| compound | symmetry | case | theory | (V − V0)/V0 [%] |
|---|---|---|---|---|
| intermetallic TaNb2Mo2Rh | I4mm, no. 107 | P = 16 GPa | r2SCAN | -5.964 |
| WC-type NbN | - | P = 5 GPa | r2SCAN | -1.462 |
| intermetallic Mo2Cr3Fe | R-3m, no. 166 | P = 8 GPa | r2SCAN | -2.650 |
| MgZnSe2 | P3m1 | at 3 GPa | r2SCAN | -4.681 |
| strontium lead phosphide SrPbP | P4/nmm, no. 129 | P = 3 GPa | r2SCAN | -6.083 |
| AlIn6As6Sb | R3m, no. 160 | P = 2 GPa | r2SCAN | -3.232 |
| AlBN2 | P3m1, no. 156 | P = 5 GPa | r2SCAN | -1.845 |
| magnesium zinc oxide Mg2ZnO3 | I4/mmm, no. 139 | P = 16 GPa | r2SCAN | -7.317 |
| rhombohedral graphite (C) | R-3m, no. 166 | P = 1.5 GPa | r²SCAN+rVV10 | -3.006 |
| indium aluminum nitride InAl2N3 | P-3m1, no. 164 | P = 12 GPa | r2SCAN | -4.424 |
| Ga5N3As2 | R3m | at 2.5 GPa | r2SCAN | -2.109 |
| magnesium vanadium germanide MgVGe | P4/nmm, no. 129 | P = 4 GPa | r2SCAN | -3.694 |
| ordered In0.5Al0.5P | P3m1, no. 156 | P = 2 GPa | r2SCAN | -2.389 |
| chalcopyrite MgSiAs2 | I-42d, no. 122 | P = 0.5 GPa | r2SCAN | -0.754 |
| Sn6STe5 | P-3m1, no. 164 | P = 3 GPa | r2SCAN | -5.712 |
| zirconium sulfide ZrS2 | R-3m, no. 166 | P = 2 GPa | r²SCAN+D3(BJ) | -5.101 |